MnRh2Al3 in P4/mmm / LDA (VWN) / net magnetic moment 0.35 μB per atom
CdIrF6 in R-3 / PBEsol+SOC / net magnetic moment 0.04 μB per atom
L12 FeCu3 in Pm-3m / r²SCAN+SOC (remark: not the ground state) / net magnetic moment 0.75 μB per atom
nickel cyanamide in P-6m2, P = 8 GPa / BEEF-vdW / net magnetic moment 0.00 μB per atom
MnPtO4 in P-1 / LDA / net magnetic moment 0.00 μB per atom
eta-trimanganese dinitride, biaxial ε∥ = +1.5%, (001) plane / HSE06 / net magnetic moment 0.00 μB per atom
MnNi4 in I4/m / HISS (remark: doubtful: it relaxed to a cell whose proportions differ from the given one's by over 8%) / net magnetic moment 1.41 μB per atom [experiment: Ni0.8Mn0.2 (alloy): saturation moment per atom = 0.43 μB (96 K, at elevated temperature, not extrapolated to 0 K, magnetization)]
W2CrFe in Fm-3m / HSE06 / net magnetic moment 0.58 μB per atom
MnGa4 in Im-3m, +2% biaxial strain in the (111) plane, other dimensions held / LDA / net magnetic moment 0.00 μB per atom
L11 CuNi in R-3m / PBEsol+SOC (remark: doubtful) / net magnetic moment 0.00 μB per atom
Ni2Co3Pd in P-6m2, biaxial ε∥ = -0.5%, (11-20) plane / r²SCAN+rVV10 / net magnetic moment 1.25 μB per atom
WVS2Se2 in P3m1 / LDA / net magnetic moment 0.08 μB per atom
CaIrMnSi2 in I-4m2 / HSE03 / net magnetic moment 0.67 μB per atom
PdPtNi2 in P4/mmm, in the unit cell of FePtNi2 / SCAN / net magnetic moment 0.60 μB per atom
tetragonal manganese mononitride, biaxial ε∥ = +2.4%, (001) plane / r2SCAN / net magnetic moment 0.00 μB per atom
vanadyl molybdate in P4/n / r²SCAN+D3(BJ)-ATM / net magnetic moment 0.14 μB per atom
TiCoGe in P-62m / rVV10 / net magnetic moment 0.10 μB per atom
Co4CuAgAl2 in Cmmm / WC / net magnetic moment 0.53 μB per atom
MnCu4In in F-43m, uniaxial strain ε = +2% along [110] / r²SCAN+rVV10 / net magnetic moment 0.70 μB per atom
VAu in P4/nmm, in the unit cell of TiAu / PBEsol / net magnetic moment 0.32 μB per atom
nickel diarsenate in C2/m, P = 15 GPa / mBEEF / net magnetic moment 0.36 μB per atom
VSn2S5Se in P3m1 / LDA / net magnetic moment 0.11 μB per atom
MnNi3Ga2 in P-3m1, -0.75% biaxial strain in the (0001) plane / LDA / net magnetic moment 0.64 μB per atom
MnZn2CoSe4 in P-42m, uniaxial strain ε = +0.75% along [001] / HSE06 / net magnetic moment 1.00 μB per atom
SrVNiAs2 in I-4m2 / r2SCAN / net magnetic moment 0.24 μB per atom
ScRhNi2 in P4/mmm, in the unit cell of ScRhPt2 / LDA / net magnetic moment 0.17 μB per atom
EuIrGe2 in R-3m / PBEsol+SOC / net magnetic moment 1.65 μB per atom
Mn3Ge in Fm-3m / PBEsol (remark: doubtful) / net magnetic moment 0.26 μB per atom [experiment: Mn3Ge (D0_22, I4/mmm): saturation moment per atom = 0.23 μB (298 K, composition Mn3.4Ge)]
wolframite-type nickel tungsten oxide, biaxial ε∥ = -1.5%, (100) plane / r2SCAN (remark: not the ground state) / net magnetic moment 0.33 μB per atom
copper(I) chromite in Cmcm, P = 3 GPa / PBEsol / net magnetic moment 0.00 μB per atom
L12 MnPt3 in Pm-3m, biaxial ε∥ = +2%, (111) plane / HSE12s / net magnetic moment 1.38 μB per atom [experiment: unstrained MnPt3 (Cu3Au type, Pm-3m): saturation moment per atom = 1.03 μB (77 K)]
K2MnI5Br in I4mm, in the unit cell of Rb2MnI5Br / PBEsol / net magnetic moment 0.34 μB per atom